Relaxed structures from a DFT study of these cases:
- O on N's site with added H near the interface of pseudomorphic Al0.25Ga0.75N on GaN(0001)
- O on N's site near the interface of pseudomorphic Al0.25Ga0.75N on GaN(0001)

They can include metastable forms and reference structures, such as a clean host or a free molecule. Learned potentials proposed many of the starting structures, and made any amorphous part.

A periodic cell (Al20Ga140HN159O, charge +1, net moment 1 μB), relaxed in r2SCAN:
321
Lattice="12.7344 0 0 0 11.0283 0 0 0 25.7721" pbc="T T T"
N 3.179 1.836 0.671
N 6.362 1.838 0.715
N 9.545 1.836 0.673
N 12.73 1.838 0.717
N 1.587 4.592 0.718
N 4.773 4.592 0.715
N 7.953 4.592 0.715
N 11.14 4.592 0.718
N 12.731 7.349 0.673
N 3.18 7.351 0.717
N 6.363 7.351 0.669
N 9.547 7.352 0.716
N 1.589 10.106 0.716
N 4.77 10.107 0.717
N 7.956 10.106 0.716
N 11.136 10.105 0.72
Ga 1.593 0.92 1.343
Ga 4.766 0.921 1.344
Ga 7.959 0.92 1.343
Ga 11.133 0.92 1.343
Ga 3.18 3.668 1.344
Ga 9.546 3.668 1.343
Ga 1.583 6.434 1.345
Ga 4.777 6.434 1.342
Ga 7.95 6.435 1.342
Ga 11.143 6.434 1.344
Ga 6.363 9.182 1.343
Ga 12.731 9.182 1.344
Ga 6.363 3.674 1.354
Ga 12.731 3.674 1.355
Ga 3.18 9.189 1.354
Ga 9.546 9.188 1.355
N 1.594 0.92 3.297
N 4.773 0.921 3.297
N 7.96 0.92 3.296
N 11.141 0.92 3.297
N 0 3.676 3.305
N 3.183 3.674 3.297
N 6.367 3.676 3.303
N 9.551 3.674 3.297
N 1.59 6.434 3.298
N 4.777 6.434 3.296
N 7.957 6.435 3.295
N 11.144 6.435 3.297
N 0 9.188 3.297
N 3.183 9.191 3.304
N 6.366 9.188 3.296
N 9.55 9.19 3.304
Ga 0 1.837 3.933
Ga 3.184 1.838 3.937
Ga 6.367 1.837 3.932
Ga 9.551 1.839 3.935
Ga 1.593 4.596 3.934
Ga 4.774 4.596 3.932
Ga 7.96 4.596 3.931
Ga 11.142 4.596 3.933
Ga 0 7.353 3.937
Ga 3.184 7.352 3.932
Ga 6.368 7.353 3.934
Ga 9.551 7.352 3.932
Ga 1.591 10.11 3.933
Ga 4.776 10.11 3.932
Ga 7.958 10.11 3.932
Ga 11.144 10.11 3.933
N 0.005 1.84 5.889
N 3.187 1.841 5.892
N 6.371 1.84 5.888
N 9.556 1.841 5.889
N 1.596 4.598 5.89
N 4.778 4.598 5.888
N 7.964 4.598 5.886
N 11.147 4.598 5.888
N 0.003 7.356 5.891
N 3.187 7.355 5.887
N 6.371 7.355 5.888
N 9.555 7.354 5.888
N 1.595 10.113 5.889
N 4.779 10.112 5.889
N 7.963 10.112 5.886
N 11.147 10.112 5.889
Ga 1.596 0.922 6.523
Ga 4.78 0.922 6.521
Ga 7.965 0.921 6.518
Ga 11.148 0.921 6.522
Ga 0.003 3.678 6.521
Ga 3.188 3.68 6.522
Ga 6.373 3.68 6.516
Ga 9.555 3.679 6.52
Ga 1.595 6.437 6.52
Ga 4.779 6.438 6.518
Ga 7.964 6.436 6.519
Ga 11.146 6.435 6.521
Ga 0.004 9.194 6.523
Ga 3.186 9.193 6.52
Ga 6.372 9.193 6.518
Ga 9.555 9.192 6.52
N 1.6 0.924 8.483
N 4.784 0.924 8.481
N 7.97 0.923 8.474
N 11.153 0.923 8.48
N 0.006 3.678 8.481
N 3.191 3.682 8.482
N 6.377 3.683 8.474
N 9.559 3.681 8.477
N 1.598 6.44 8.477
N 4.782 6.442 8.474
N 7.967 6.438 8.476
N 11.15 6.437 8.479
N 0.008 9.196 8.481
N 3.187 9.196 8.48
N 6.376 9.195 8.474
N 9.559 9.194 8.479
Ga 0.009 1.841 9.113
Ga 3.192 1.843 9.107
Ga 6.382 1.844 9.098
Ga 9.562 1.843 9.106
Ga 1.595 4.604 9.103
Ga 4.787 4.605 9.099
Ga 7.97 4.601 9.107
Ga 11.149 4.6 9.11
Ga 0.006 7.358 9.108
Ga 3.189 7.357 9.108
Ga 6.377 7.358 9.103
Ga 9.558 7.355 9.109
Ga 1.597 10.116 9.113
Ga 4.784 10.11 9.101
Ga 7.967 10.114 9.106
Ga 11.15 10.114 9.111
N 0.015 1.839 11.078
N 3.2 1.848 11.077
N 6.391 1.847 11.057
N 9.568 1.844 11.062
N 1.596 4.609 11.063
N 4.794 4.613 11.057
N 7.975 4.603 11.067
N 11.152 4.601 11.07
N 0.007 7.361 11.066
N 3.191 7.359 11.069
N 6.38 7.36 11.06
N 9.561 7.355 11.068
N 1.597 10.121 11.079
N 4.787 10.108 11.061
N 7.968 10.116 11.065
N 11.153 10.116 11.07
Ga 1.605 0.927 11.707
Ga 4.809 0.917 11.663
Ga 7.98 0.924 11.693
Ga 11.153 0.923 11.704
Ga 0.009 3.681 11.694
Ga 3.197 3.708 11.664
Ga 6.382 3.686 11.683
Ga 9.563 3.68 11.701
Ga 1.596 6.445 11.7
Ga 4.789 6.45 11.695
Ga 7.969 6.44 11.7
Ga 11.151 6.438 11.702
Ga 0.005 9.195 11.706
Ga 3.191 9.198 11.692
Ga 6.381 9.194 11.696
Ga 9.56 9.194 11.691
N 4.795 0.934 13.627
N 3.206 3.689 13.628
N 6.382 3.686 13.639
N 3.187 9.203 13.649
N 9.558 9.192 13.643
N 8.014 0.94 13.656
N 11.132 0.938 13.669
N 1.669 0.962 13.706
N 9.564 3.644 13.665
N 0.013 3.675 13.65
N 1.569 6.46 13.668
N 4.818 6.475 13.659
N 7.936 6.457 13.664
N 11.18 6.452 13.665
N 0.007 9.162 13.671
N 6.378 9.165 13.662
Al 3.265 1.887 14.094
Ga 0.011 1.84 14.292
Ga 6.406 1.848 14.26
Al 9.569 1.843 14.261
Ga 1.599 4.605 14.26
Ga 4.803 4.627 14.261
Ga 7.977 4.605 14.276
Ga 11.152 4.598 14.282
Al 0.002 7.354 14.263
Ga 3.191 7.362 14.279
Al 6.381 7.366 14.26
Ga 9.559 7.355 14.279
Ga 1.595 10.114 14.291
Ga 4.786 10.114 14.258
Ga 7.971 10.115 14.275
Ga 11.146 10.11 14.284
O 3.623 2.098 15.931
N 9.545 1.845 16.157
N 6.427 1.89 16.226
N 1.573 4.557 16.229
N 4.853 4.636 16.227
N 7.944 4.588 16.236
N 11.182 4.565 16.241
N 12.72 7.317 16.16
N 3.184 7.395 16.241
N 6.38 7.375 16.157
N 9.552 7.384 16.239
N 4.728 10.112 16.228
N 7.987 10.098 16.238
N 11.095 10.079 16.245
N 12.664 1.859 16.252
N 1.567 10.023 16.252
H 2.745 1.583 16.366
Ga 7.997 0.923 16.85
Al 6.394 3.695 16.839
Ga 9.556 3.67 16.848
Ga 1.578 6.445 16.845
Ga 7.958 6.441 16.846
Ga 11.135 6.416 16.85
Ga 4.804 6.485 16.848
Ga 6.375 9.185 16.844
Al 9.538 9.179 16.845
Ga 4.952 0.874 16.872
Ga 11.078 0.906 16.86
Al 12.731 3.659 16.854
Ga 3.236 3.861 16.872
Ga 12.682 9.123 16.858
Al 3.164 9.194 16.853
Ga 1.331 0.761 16.988
N 6.361 3.674 18.727
N 12.725 3.662 18.742
N 3.166 9.186 18.74
N 9.534 9.183 18.735
N 4.721 0.941 18.776
N 7.975 0.934 18.805
N 11.081 0.926 18.814
N 3.178 3.621 18.776
N 9.541 3.63 18.804
N 1.55 6.439 18.799
N 4.801 6.449 18.802
N 11.162 6.439 18.805
N 7.915 6.451 18.801
N 12.71 9.128 18.813
N 6.35 9.154 18.798
N 1.554 0.896 18.891
Al 3.148 1.819 19.398
Al 9.53 1.834 19.423
Ga 6.361 1.852 19.422
Ga 1.568 4.582 19.419
Ga 4.787 4.59 19.42
Ga 7.949 4.592 19.414
Ga 11.134 4.585 19.419
Ga 3.175 7.349 19.417
Al 12.718 7.331 19.42
Al 6.36 7.351 19.414
Ga 9.54 7.353 19.417
Ga 4.751 10.094 19.419
Ga 7.953 10.101 19.418
Ga 11.116 10.093 19.426
Ga 12.68 1.847 19.462
Ga 1.571 10.055 19.461
N 3.169 1.831 21.283
N 9.536 1.833 21.305
N 6.357 7.349 21.298
N 12.725 7.34 21.303
N 6.352 1.871 21.366
N 12.711 1.873 21.398
N 1.551 4.566 21.366
N 4.797 4.569 21.364
N 7.915 4.572 21.367
N 11.165 4.569 21.372
N 3.175 7.383 21.368
N 9.541 7.385 21.37
N 1.611 10.071 21.397
N 4.729 10.088 21.365
N 7.979 10.086 21.369
N 11.098 10.082 21.377
Ga 1.584 0.914 21.981
Ga 4.753 0.92 21.979
Ga 7.952 0.917 21.983
Ga 11.115 0.913 21.995
Ga 3.174 3.659 21.979
Al 6.359 3.672 21.98
Ga 9.539 3.664 21.983
Al 12.722 3.675 21.991
Ga 1.577 6.429 21.983
Ga 4.774 6.432 21.98
Ga 7.942 6.433 21.98
Ga 11.137 6.429 21.983
Al 3.176 9.179 21.99
Ga 6.356 9.179 21.98
Al 9.538 9.183 21.983
Ga 12.716 9.167 21.994
N 1.619 0.935 23.932
N 4.731 0.936 23.928
N 7.984 0.936 23.932
N 11.097 0.933 23.941
N 3.176 3.63 23.928
N 9.543 3.632 23.933
N 6.359 3.672 23.866
N 12.727 3.675 23.876
N 1.551 6.448 23.933
N 4.803 6.448 23.93
N 7.916 6.449 23.93
N 11.169 6.449 23.934
N 6.358 9.147 23.93
N 12.724 9.143 23.941
N 3.179 9.184 23.874
N 9.541 9.186 23.87
Al 3.175 1.834 24.549
Ga 6.358 1.839 24.539
Ga 12.726 1.839 24.541
Ga 1.582 4.589 24.542
Ga 4.772 4.588 24.538
Ga 7.947 4.59 24.539
Ga 11.138 4.59 24.543
Al 6.36 7.349 24.546
Ga 3.178 7.351 24.542
Ga 9.543 7.353 24.54
Ga 1.588 10.102 24.54
Ga 4.765 10.104 24.541
Ga 7.954 10.103 24.54
Ga 11.128 10.101 24.546
Al 9.541 1.835 24.551
Al 12.727 7.345 24.551

A periodic cell (Al20Ga140HN159O, charge +1, net moment 1 μB), relaxed in r2SCAN:
321
Lattice="12.7344 0 0 0 11.0283 0 0 0 25.7721" pbc="T T T"
N 0 1.841 0.722
N 3.183 1.838 0.677
N 6.367 1.84 0.717
N 9.551 1.838 0.676
N 1.589 4.594 0.723
N 4.776 4.594 0.72
N 7.957 4.594 0.719
N 11.145 4.594 0.722
N 0 7.351 0.676
N 3.183 7.354 0.72
N 6.367 7.353 0.671
N 9.551 7.354 0.719
N 1.594 10.11 0.72
N 4.774 10.108 0.717
N 7.96 10.108 0.717
N 11.14 10.109 0.719
Ga 1.596 0.922 1.345
Ga 4.771 0.921 1.341
Ga 7.963 0.921 1.34
Ga 11.138 0.922 1.344
Ga 3.183 3.671 1.345
Ga 9.551 3.671 1.343
Ga 1.587 6.435 1.344
Ga 4.782 6.437 1.341
Ga 7.952 6.437 1.34
Ga 11.146 6.435 1.343
Ga 0 9.185 1.339
Ga 6.367 9.184 1.342
Ga 0 3.676 1.358
Ga 6.367 3.675 1.352
Ga 3.185 9.191 1.352
Ga 9.549 9.191 1.351
N 1.592 0.92 3.302
N 4.775 0.919 3.295
N 7.959 0.919 3.294
N 11.142 0.921 3.301
N 0 3.676 3.313
N 3.183 3.676 3.302
N 6.367 3.675 3.301
N 9.552 3.676 3.301
N 1.591 6.432 3.301
N 4.779 6.435 3.294
N 7.955 6.435 3.293
N 11.143 6.432 3.301
N 0 9.189 3.292
N 3.185 9.191 3.302
N 6.367 9.188 3.296
N 9.549 9.191 3.301
Ga 0 1.838 3.936
Ga 3.188 1.836 3.927
Ga 6.367 1.837 3.93
Ga 9.547 1.836 3.926
Ga 1.592 4.595 3.936
Ga 4.778 4.598 3.926
Ga 7.956 4.598 3.925
Ga 11.142 4.595 3.935
Ga 0 7.355 3.926
Ga 3.188 7.353 3.926
Ga 6.367 7.354 3.934
Ga 9.546 7.353 3.925
Ga 1.592 10.106 3.925
Ga 4.778 10.11 3.93
Ga 7.957 10.11 3.93
Ga 11.142 10.106 3.925
N 0 1.839 5.907
N 3.19 1.835 5.881
N 6.367 1.839 5.887
N 9.544 1.835 5.88
N 1.591 4.594 5.907
N 4.78 4.598 5.882
N 7.954 4.598 5.881
N 11.144 4.594 5.906
N 0 7.358 5.88
N 3.19 7.354 5.882
N 6.367 7.353 5.89
N 9.544 7.354 5.88
N 1.593 10.103 5.882
N 4.777 10.11 5.888
N 7.956 10.11 5.887
N 11.141 10.103 5.881
Ga 1.606 0.909 6.5
Ga 4.781 0.916 6.521
Ga 7.954 0.916 6.52
Ga 11.128 0.909 6.499
Ga 0 3.676 6.529
Ga 3.2 3.67 6.5
Ga 6.367 3.676 6.518
Ga 9.535 3.67 6.499
Ga 1.595 6.45 6.499
Ga 4.778 6.433 6.519
Ga 7.957 6.434 6.519
Ga 11.139 6.45 6.498
Ga 0 9.194 6.517
Ga 3.188 9.191 6.518
Ga 6.367 9.19 6.522
Ga 9.546 9.19 6.517
N 1.616 0.9 8.458
N 4.779 0.918 8.481
N 7.955 0.918 8.479
N 11.119 0.9 8.456
N 3.211 3.665 8.458
N 6.367 3.673 8.48
N 9.524 3.666 8.456
N 4.777 6.431 8.48
N 7.958 6.431 8.478
N 1.598 6.463 8.457
N 11.136 6.463 8.456
N 0 9.194 8.478
N 3.191 9.192 8.481
N 6.367 9.19 8.48
N 9.543 9.191 8.478
N 0.001 3.676 8.571
Ga 0 1.743 9.027
Ga 1.674 4.643 9.027
Ga 11.061 4.642 9.027
Ga 3.192 1.833 9.108
Ga 6.368 1.836 9.115
Ga 9.542 1.834 9.107
Ga 4.789 4.597 9.115
Ga 7.947 4.598 9.114
Ga -0.001 7.36 9.106
Ga 3.197 7.362 9.113
Ga 6.368 7.354 9.112
Ga 9.538 7.362 9.114
Ga 1.599 10.096 9.114
Ga 4.782 10.111 9.116
Ga 7.954 10.111 9.114
Ga 11.134 10.096 9.113
N 0.001 1.791 11.024
Ga 0.001 3.675 10.987
N 1.632 4.618 11.024
N 11.104 4.618 11.021
N 3.181 1.839 11.073
N 6.366 1.835 11.079
N 9.553 1.84 11.066
N 4.771 4.595 11.079
N 7.963 4.596 11.074
N -0.001 7.35 11.065
N 3.182 7.349 11.074
N 9.551 7.349 11.074
N 6.367 7.352 11.07
N 1.589 10.112 11.078
N 4.778 10.113 11.079
N 7.957 10.111 11.075
N 11.143 10.11 11.074
Ga 1.601 0.916 11.711
Ga 4.777 0.918 11.711
Ga 7.96 0.918 11.71
Ga 11.13 0.916 11.71
Ga 3.19 3.67 11.711
Ga 6.369 3.676 11.699
Ga 9.544 3.669 11.712
Ga 1.588 6.445 11.71
Ga 4.778 6.436 11.71
Ga 7.957 6.434 11.711
Ga 11.144 6.443 11.712
Ga 3.186 9.189 11.699
Ga 6.369 9.188 11.71
Ga 9.547 9.19 11.7
Ga 12.732 9.189 11.71
H 12.706 3.691 12.894
N 1.622 0.94 13.692
N 4.737 0.942 13.693
N 7.993 0.94 13.676
N 11.115 0.937 13.675
N 3.179 3.638 13.692
N 9.554 3.644 13.676
N 6.368 3.675 13.651
N 1.561 6.447 13.675
N 11.172 6.448 13.676
N 4.806 6.45 13.676
N 7.928 6.451 13.675
N 0 9.15 13.676
N 3.185 9.19 13.651
N 6.367 9.156 13.676
N 9.549 9.192 13.651
N 12.729 3.678 13.902
Al 3.183 1.838 14.249
Ga 6.374 1.841 14.284
Al 9.55 1.84 14.283
Ga 12.727 1.779 14.343
Ga 1.639 4.63 14.342
Ga 4.788 4.6 14.285
Ga 7.954 4.599 14.293
Al 12.732 7.35 14.283
Ga 3.189 7.356 14.292
Al 6.369 7.354 14.276
Ga 9.544 7.359 14.294
Ga 1.594 10.094 14.286
Ga 4.777 10.104 14.284
Ga 7.959 10.111 14.291
Ga 11.137 10.101 14.293
Ga 11.081 4.631 14.358
O 3.18 1.839 16.142
N 9.553 1.843 16.177
N 6.359 1.878 16.246
N 4.805 4.569 16.247
N -0.001 7.348 16.177
N 6.366 7.351 16.172
N 1.629 10.094 16.247
N 4.737 10.096 16.246
N 7.988 10.094 16.249
N 0.006 1.867 16.282
N 1.569 4.574 16.282
N 7.925 4.576 16.251
N 11.163 4.584 16.291
N 3.183 7.388 16.251
N 9.55 7.39 16.251
N 11.111 10.092 16.251
Ga 1.528 0.871 16.901
Ga 4.847 0.877 16.884
Ga 7.974 0.921 16.86
Ga 11.117 0.915 16.878
Al 6.372 3.679 16.86
Ga 9.539 3.669 16.88
Al 12.727 3.68 16.88
Ga 3.192 3.754 16.901
Ga 4.786 6.447 16.861
Ga 7.954 6.437 16.861
Ga 11.142 6.448 16.88
Ga 1.583 6.455 16.878
Al 3.185 9.185 16.86
Ga 6.375 9.175 16.859
Al 9.548 9.19 16.856
Ga 12.725 9.175 16.863
N 6.367 3.677 18.745
N 3.183 9.188 18.744
N 9.55 9.192 18.744
N 1.634 0.94 18.815
N 4.736 0.942 18.803
N 7.99 0.939 18.812
N 11.108 0.938 18.823
N 3.186 3.628 18.815
N 9.547 3.637 18.826
N -0.001 3.676 18.758
N 4.808 6.449 18.812
N 1.559 6.452 18.824
N 7.925 6.453 18.814
N 11.175 6.457 18.826
N 0.002 9.154 18.814
N 6.365 9.153 18.81
Al 3.186 1.836 19.435
Al 9.548 1.838 19.432
Ga 12.727 1.849 19.438
Ga 6.374 1.851 19.43
Ga 1.578 4.594 19.438
Ga 4.792 4.595 19.435
Ga 7.953 4.596 19.431
Ga 11.143 4.596 19.433
Ga 3.186 7.357 19.431
Al 6.368 7.352 19.422
Ga 9.547 7.362 19.43
Al 12.733 7.354 19.433
Ga 1.6 10.094 19.436
Ga 4.768 10.097 19.43
Ga 7.965 10.106 19.425
Ga 11.134 10.103 19.431
N 3.184 1.838 21.309
N 9.55 1.837 21.312
N 0.001 7.353 21.313
N 6.366 7.352 21.306
N 0.001 1.875 21.382
N 6.365 1.876 21.377
N 1.56 4.575 21.382
N 4.807 4.575 21.38
N 7.924 4.577 21.38
N 11.175 4.576 21.383
N 3.184 7.391 21.38
N 9.549 7.391 21.38
N 1.625 10.091 21.38
N 4.741 10.092 21.376
N 7.991 10.091 21.376
N 11.11 10.089 21.38
Ga 1.598 0.923 21.993
Ga 4.769 0.922 21.991
Ga 7.965 0.921 21.988
Ga 11.134 0.921 21.99
Ga 3.184 3.668 21.993
Al 6.367 3.676 21.99
Ga 9.549 3.669 21.99
Al 12.733 3.677 21.992
Ga 1.585 6.439 21.991
Ga 4.783 6.439 21.989
Ga 7.951 6.438 21.988
Ga 11.148 6.438 21.989
Al 3.184 9.19 21.99
Ga 6.368 9.182 21.985
Al 9.549 9.19 21.988
Ga 12.732 9.182 21.992
N 1.627 0.94 23.94
N 4.74 0.939 23.938
N 7.993 0.939 23.938
N 11.108 0.94 23.94
N 3.183 3.635 23.94
N 9.55 3.636 23.94
N 0 3.676 23.878
N 6.366 3.676 23.875
N 1.557 6.453 23.94
N 4.81 6.453 23.938
N 7.923 6.454 23.938
N 11.177 6.453 23.94
N 0 9.15 23.941
N 3.183 9.19 23.875
N 6.366 9.15 23.935
N 9.55 9.191 23.875
Ga -0.001 1.843 24.546
Ga 6.367 1.843 24.542
Ga 1.587 4.593 24.546
Ga 4.779 4.593 24.544
Ga 7.955 4.593 24.543
Ga 11.146 4.593 24.544
Ga 3.184 7.356 24.543
Al 6.367 7.353 24.549
Ga 9.55 7.357 24.542
Ga 1.596 10.107 24.544
Ga 4.772 10.106 24.542
Ga 7.962 10.107 24.541
Ga 11.137 10.107 24.543
Al 3.184 1.838 24.554
Al 9.55 1.838 24.552
Al 0 7.352 24.553

A periodic cell (Al20Ga140HN159O, charge +2), relaxed in r2SCAN:
321
Lattice="12.7344 0 0 0 11.0283 0 0 0 25.7721" pbc="T T T"
N 0 1.839 0.716
N 3.183 1.837 0.67
N 6.367 1.839 0.717
N 9.551 1.837 0.671
N 1.59 4.593 0.715
N 4.777 4.594 0.716
N 7.958 4.594 0.717
N 11.145 4.593 0.716
N 0.001 7.352 0.671
N 3.184 7.354 0.716
N 6.367 7.352 0.671
N 9.552 7.353 0.717
N 1.594 10.109 0.716
N 4.774 10.108 0.717
N 7.961 10.108 0.718
N 11.141 10.108 0.717
Ga 1.597 0.922 1.347
Ga 4.77 0.922 1.346
Ga 7.964 0.922 1.346
Ga 11.137 0.922 1.347
Ga 3.184 3.67 1.346
Ga 9.551 3.67 1.345
Ga 1.587 6.436 1.346
Ga 4.781 6.436 1.345
Ga 7.954 6.436 1.346
Ga 11.149 6.435 1.346
Ga 0 9.184 1.346
Ga 6.367 9.183 1.346
Ga 0.001 3.676 1.358
Ga 6.367 3.676 1.358
Ga 3.184 9.19 1.357
Ga 9.551 9.189 1.358
N 1.595 0.92 3.299
N 4.774 0.92 3.299
N 7.962 0.92 3.299
N 11.142 0.92 3.299
N 0.002 3.676 3.306
N 3.185 3.674 3.298
N 6.368 3.676 3.306
N 9.552 3.674 3.298
N 1.591 6.434 3.298
N 4.778 6.434 3.298
N 7.958 6.434 3.298
N 11.146 6.434 3.298
N 0.001 9.189 3.298
N 3.185 9.191 3.305
N 6.368 9.188 3.299
N 9.552 9.191 3.306
Ga 0.001 1.837 3.935
Ga 3.185 1.838 3.938
Ga 6.369 1.837 3.934
Ga 9.552 1.838 3.938
Ga 1.594 4.596 3.934
Ga 4.776 4.596 3.933
Ga 7.962 4.596 3.934
Ga 11.143 4.596 3.934
Ga 0.002 7.353 3.937
Ga 3.185 7.352 3.933
Ga 6.369 7.352 3.937
Ga 9.552 7.351 3.933
Ga 1.592 10.11 3.935
Ga 4.778 10.11 3.934
Ga 7.96 10.11 3.934
Ga 11.145 10.11 3.934
N 0.003 1.839 5.893
N 3.186 1.839 5.894
N 6.37 1.838 5.891
N 9.554 1.838 5.893
N 1.595 4.596 5.891
N 4.778 4.596 5.89
N 7.962 4.596 5.89
N 11.145 4.596 5.891
N 0.003 7.354 5.892
N 3.186 7.353 5.89
N 6.37 7.353 5.891
N 9.553 7.353 5.89
N 1.594 10.111 5.892
N 4.778 10.111 5.891
N 7.961 10.11 5.891
N 11.145 10.111 5.891
Ga 1.594 0.92 6.522
Ga 4.779 0.92 6.52
Ga 7.962 0.92 6.521
Ga 11.146 0.92 6.522
Ga 0.003 3.677 6.521
Ga 3.187 3.678 6.52
Ga 6.37 3.677 6.52
Ga 9.553 3.677 6.52
Ga 1.595 6.435 6.519
Ga 4.778 6.434 6.519
Ga 7.962 6.434 6.519
Ga 11.145 6.434 6.519
Ga 0.002 9.192 6.52
Ga 3.186 9.191 6.519
Ga 6.37 9.191 6.519
Ga 9.553 9.191 6.52
N 1.596 0.921 8.485
N 4.779 0.92 8.482
N 7.963 0.92 8.482
N 11.147 0.921 8.485
N 0.004 3.678 8.486
N 3.188 3.678 8.481
N 6.371 3.677 8.483
N 9.555 3.676 8.48
N 1.595 6.436 8.479
N 4.779 6.434 8.479
N 7.963 6.434 8.479
N 11.146 6.435 8.479
N 0.003 9.193 8.482
N 3.187 9.193 8.482
N 6.37 9.192 8.479
N 9.554 9.192 8.483
Ga 0.004 1.839 9.108
Ga 3.189 1.841 9.101
Ga 6.372 1.839 9.105
Ga 9.555 1.84 9.105
Ga 1.599 4.599 9.103
Ga 4.779 4.598 9.104
Ga 7.965 4.597 9.104
Ga 11.144 4.598 9.103
Ga 0.003 7.354 9.101
Ga 3.188 7.353 9.102
Ga 6.371 7.353 9.101
Ga 9.554 7.352 9.104
Ga 1.594 10.111 9.104
Ga 4.781 10.111 9.104
Ga 7.961 10.11 9.104
Ga 11.146 10.111 9.107
N 0.007 1.839 11.082
N 3.191 1.842 11.071
N 6.372 1.837 11.073
N 9.556 1.839 11.072
N 1.604 4.603 11.071
N 4.779 4.599 11.072
N 7.968 4.596 11.069
N 11.143 4.6 11.069
N 9.554 7.35 11.069
N 0.003 7.356 11.064
N 3.19 7.354 11.067
N 6.372 7.353 11.063
N 1.593 10.113 11.073
N 4.783 10.113 11.072
N 7.96 10.111 11.07
N 11.147 10.113 11.077
Ga 1.604 0.92 11.684
Ga 4.782 0.919 11.688
Ga 7.965 0.918 11.691
Ga 11.144 0.921 11.692
Ga 0.006 3.69 11.672
Ga 3.191 3.681 11.69
Ga 6.375 3.68 11.68
Ga 9.556 3.677 11.696
Ga 1.596 6.444 11.689
Ga 4.782 6.438 11.691
Ga 7.96 6.433 11.692
Ga 11.148 6.437 11.693
Ga 0.002 9.189 11.692
Ga 3.189 9.191 11.68
Ga 6.372 9.187 11.692
Ga 9.55 9.187 11.681
N 0.013 3.695 13.631
N 6.375 3.678 13.639
N 3.187 9.195 13.639
N 9.548 9.186 13.641
N 1.641 0.942 13.676
N 4.748 0.939 13.676
N 7.993 0.933 13.666
N 11.125 0.94 13.688
N 3.193 3.641 13.681
N 9.56 3.637 13.672
N 7.929 6.446 13.662
N 1.567 6.466 13.659
N 4.81 6.454 13.662
N 11.18 6.453 13.665
N 0.002 9.161 13.67
N 6.368 9.154 13.665
Al 3.199 1.845 14.208
Ga 6.374 1.845 14.249
Al 9.55 1.837 14.247
Ga 0.015 1.858 14.201
Ga 1.604 4.619 14.25
Ga 11.138 10.1 14.249
Ga 4.792 4.605 14.26
Ga 7.967 4.595 14.271
Ga 11.148 4.601 14.266
Al 6.373 7.35 14.256
Ga 9.55 7.341 14.261
Al 0.003 7.355 14.257
Ga 3.192 7.358 14.266
Ga 1.596 10.105 14.256
Ga 4.78 10.104 14.259
Ga 7.958 10.104 14.267
O 3.214 1.844 16.122
N 9.503 1.834 16.159
N 6.335 1.886 16.22
N 0.255 2.027 16.168
N 1.613 4.633 16.219
N 4.821 4.578 16.227
N 7.937 4.558 16.235
N 11.192 4.572 16.233
N 6.371 7.347 16.157
N 9.54 7.342 16.225
N 0.004 7.36 16.16
N 3.2 7.406 16.229
N 11.076 10.015 16.226
N 1.629 10.102 16.229
N 4.738 10.102 16.229
N 7.984 10.086 16.239
H 12.195 1.695 16.704
Ga 7.883 0.915 16.846
Al 6.375 3.683 16.844
Al 0.062 3.807 16.845
Ga 7.944 6.411 16.845
Ga 11.149 6.437 16.844
Ga 1.606 6.487 16.846
Ga 4.79 6.451 16.844
Al 9.5 9.101 16.837
Al 3.192 9.188 16.842
Ga 6.363 9.165 16.845
Ga 1.636 0.87 16.873
Ga 4.846 0.877 16.869
Ga 9.563 3.68 16.858
Ga 3.205 3.786 16.869
Ga 0.002 9.172 16.857
Ga 10.675 0.637 16.99
N 0.004 3.682 18.717
N 6.368 3.674 18.729
N 3.181 9.192 18.727
N 9.546 9.184 18.724
N 1.634 0.941 18.782
N 4.731 0.942 18.785
N 7.983 0.937 18.794
N 11.084 0.92 18.809
N 3.185 3.63 18.782
N 9.553 3.636 18.803
N 4.807 6.45 18.795
N 7.922 6.448 18.797
N 1.563 6.454 18.796
N 11.177 6.452 18.796
N 0.002 9.153 18.801
N 6.361 9.151 18.795
Al 3.187 1.843 19.423
Ga 0.002 1.858 19.406
Ga 6.363 1.854 19.428
Al 9.521 1.857 19.444
Ga 1.588 4.6 19.425
Ga 4.793 4.597 19.422
Ga 7.952 4.594 19.421
Ga 11.147 4.597 19.42
Al 0.002 7.346 19.416
Al 6.366 7.349 19.414
Ga 9.546 7.346 19.421
Ga 3.188 7.358 19.421
Ga 1.603 10.093 19.427
Ga 4.766 10.096 19.423
Ga 7.957 10.098 19.421
Ga 11.136 10.06 19.454
N 3.181 1.839 21.292
N 9.545 1.837 21.307
N 12.728 1.871 21.343
N 0 7.351 21.295
N 6.366 7.351 21.294
N 6.362 1.874 21.366
N 1.56 4.573 21.362
N 4.806 4.574 21.363
N 7.925 4.574 21.366
N 11.175 4.574 21.363
N 3.183 7.391 21.365
N 9.55 7.387 21.365
N 1.623 10.092 21.364
N 4.74 10.092 21.363
N 7.99 10.089 21.365
N 11.107 10.084 21.379
Ga 1.596 0.923 21.984
Ga 4.765 0.921 21.989
Ga 7.959 0.918 21.992
Ga 11.132 0.921 21.988
Ga 3.184 3.669 21.988
Al 6.366 3.676 21.985
Ga 9.549 3.672 21.99
Al 12.732 3.675 21.979
Ga 1.585 6.438 21.985
Ga 4.782 6.438 21.985
Ga 7.949 6.436 21.985
Ga 11.149 6.437 21.985
Ga 0.003 9.176 21.993
Al 3.184 9.189 21.985
Ga 6.365 9.179 21.985
Al 9.543 9.184 21.99
N 1.624 0.94 23.926
N 4.738 0.938 23.93
N 7.991 0.938 23.933
N 11.108 0.938 23.929
N 3.183 3.635 23.93
N 9.55 3.636 23.932
N 0 3.672 23.862
N 6.366 3.675 23.867
N 1.556 6.451 23.929
N 4.809 6.452 23.929
N 7.923 6.452 23.93
N 11.177 6.452 23.93
N 0 9.149 23.933
N 6.365 9.149 23.929
N 3.182 9.19 23.867
N 9.549 9.189 23.871
Ga -0.001 1.843 24.546
Ga 6.365 1.843 24.546
Ga 1.587 4.591 24.543
Ga 4.779 4.593 24.544
Ga 7.954 4.592 24.545
Ga 11.148 4.591 24.543
Ga 3.183 7.356 24.543
Ga 9.55 7.354 24.545
Ga 1.596 10.107 24.545
Ga 4.77 10.105 24.545
Ga 7.961 10.105 24.547
Ga 11.137 10.105 24.545
Al 3.182 1.838 24.552
Al 9.55 1.837 24.552
Al 0 7.35 24.552
Al 6.367 7.351 24.551
